At the HSE06-D3(BJ)//r2SCAN+rVV10 level, the etch step (*Si)(*SiH)2SiH + HF(g) + H2O(g) → (*Si)(*SiH)2SiF + H2(g) + H2O(g) (HF replacing H, with H2O as the proton's relay) on H-terminated Si(110) (one H per surface Si atom) (1.25 nm² cell) (remark: r2SCAN+rVV10 missed its lab check on barriers) shows an activation barrier relative to the adsorbed reactants of 1.36 eV, an energy of the transition state with respect to the infinitely separated reactants of 0.71 eV and a reverse barrier height measured from the adsorbed product state of 1.82 eV.
At the r2SCAN+rVV10 level, the reaction Ge2H6(g) → GeH3* + GeH3* (dissociative adsorption) at two bonded surface atoms (bare Ge and bare Ge) on otherwise H-terminated Ge(110) (1.36 nm² cell) (remark: this method missed its lab check on barriers) shows an activation barrier relative to the adsorbed state of 0.79 eV, an E$_{TS}$ − E(separated reactants) of 0.35 eV and a maximum uphill energy along the reaction pathway, from any state to any later one of 0.79 eV.
According to HSE06-D3(BJ)//r2SCAN+rVV10, the reaction O-AlMe2* + O3 → O-AlMe(CH2-OOOH)* (oxidant's insertion; following O-H* + AlMe3 → O-AlMe2* + CH4; the grafted Al is bonded to one O and one OH of the surface) on OH-terminated α-cristobalite SiO$_2$(101), 4.9 single SiOH/nm² (1.63 nm² cell) (remark: not checked against measurements; a lower path may exist; one determinant describes ozone poorly) has an activation barrier relative to the adsorbed state of 0.54 eV, an E$_{TS}$ − E(separated reactants) of 0.29 eV and a reverse reaction barrier of 2.21 eV.
At the ωB97M-V//r2SCAN+rVV10 level, the reaction PH3(g) + H* → PH2* + H2(g) (exchange with a surface group; the two bonds swap partners) at a surface Si atom on H-covered Si(001)-2×1, with one C atom just under the site (2.36 nm² cell) (remark: not checked against measurements) shows an activation barrier relative to the adsorbed state of 2.43 eV, an E$_{TS}$ − E(separated reactants) of 2.16 eV, an activation energy of the reverse reaction starting from the adsorbed products of 2.39 eV and a max(E$_j$ − E$_i$) over all states i and later states j of the reaction path, including the desorbed state of 2.43 eV.
According to RPBE//r2SCAN+rVV10, the ligand transfer F* + BCl3 → Cl* + BFCl2, which hands Cl to a top Zr atom (originally bonded to 5 F and 3 O; already with 2 Cl in place of as many F) on fluorinated ($\bar{1}$11) surface of monoclinic ZrO$_2$ with 18.0 F atoms per nm² (1.33 nm² cell) (remark: r2SCAN+rVV10 missed its lab check on barriers; a surface atom is also pulled from its site; the starting surface has a lower form; the surface is metastable, as it has a lower form) has an activation barrier relative to the adsorbed state of 0.45 eV, an E$_{TS}$ − E$_{separated}$ reactants of 0.82 eV, an E$_a$,rev (from the adsorbed products) of 1.19 eV and a largest cumulative energy rise from any state to a later one on the reaction and desorption pathway of 0.82 eV.
At the r2SCAN+rVV10 level, the reaction SiH4(g) + H* → SiH3* + H2(g) (exchange with a surface group; the two bonds swap partners) at a surface Ge atom next to Ge on H-covered Si(001)-2×1 (2.36 nm² cell) (remark: not checked against measurements) shows an activation barrier relative to the adsorbed state of 2.34 eV, an E$_{TS}$ − E(separated reactants) of 2.15 eV, an activation energy of the reverse reaction starting from the adsorbed products of 2.46 eV and a max(E$_j$ − E$_i$) over all states i and later states j of the reaction path, including the desorbed state of 2.34 eV.
At the r2SCAN+rVV10 level, the reaction RuCp2 → Ru(C5H5)* + C5H5* (dissociative adsorption) on uncovered Ta(110) surface (1.23 nm² cell) (remark: this method missed its lab check on barriers; a higher saddle may lie on the way; the saddle covers only a later part of the step) shows an E$_a$ (relative to an intermediate) of 0.44 eV, an E$_{TS}$ − E(separated reactants) of -3.49 eV and a reverse reaction barrier of 1.60 eV.
At the ωB97M-V//r2SCAN+rVV10 level, the reaction NH3(g) → NH2* + H* (dissociative adsorption; NH2 goes to the Ga atom and H to the N atom) at two bonded surface atoms (bare Ga and bare N) on unpassivated clean GaN(11$\bar{2}$0) surface (1.14 nm² cell) (remark: r2SCAN+rVV10 missed its lab check on barriers) shows an activation barrier relative to the adsorbed state of 1.47 eV, an E$_{TS}$ − E(separated reactants) of -0.26 eV and a reverse reaction barrier of 1.15 eV.